| Formula | Symmetry | observed | Theory | Formation energy [eV/atom] |
|---|---|---|---|---|
| CdTe (cadmium telluride) | - | formation enthalpy = -24.33 kcal/mol (ZnS type, 298 K) | HSEsol | -0.5 |
| Sr5Ti5O13 | P-1 | - | DFT-r2SCAN | -3.2 |
| Li3Fe3OF7 | Cc | - | DFT-r2SCAN | -2.5 |
| Hf6Co8Be15 | Fm-3m | - | DFT-r2SCAN | -0.3 |